Simulation summary

## monoclinic yttrium niobate, +2.25% uniaxial strain along [001], other dimensions held
r2SCAN+rVV10 results
remark: doubtful
electron effective mass m*: 1.35 mₑ

## ScSbSeSTe, atomically thin sheet
GLLB-SC results
electron effective mass m*: 0.42 mₑ

## rhombohedral Al<sub>2</sub>InSc<sub>2</sub>N<sub>5</sub> in R-3m, rhombohedral, +3% biaxial strain in the (0001) plane
PBEsol results
electron effective mass m*: 0.43 mₑ

## SrSnBr4 in P4/nmm
LDA results
electron effective mass m*: 0.53 mₑ

## BaAl2ZrO6 in P4/mmm, on the lattice of BaAl2TiO6
SCAN results
electron effective mass m*: 0.65 mₑ

## tetragonal SnSi<sub>4</sub>Ge<sub>5</sub> in I-4m2, tetragonal, +1.5% biaxial strain in the (001) plane
GFN1-xTB (tight binding) results
remark: doubtful: the gap is so narrow that the bands may be inverted
electron effective mass m*: 0.22 mₑ

## α-tellurium dioxide, -1.2% uniaxial strain along [110]
PBEsol results
electron effective mass m*: 0.80 mₑ

## monoclinic Bi<sub>2</sub>AgS<sub>3</sub>Br in P2<sub>1</sub>/m, monoclinic, -1.2% uniaxial strain along [100]
MS2 results
electron effective mass m*: 0.32 mₑ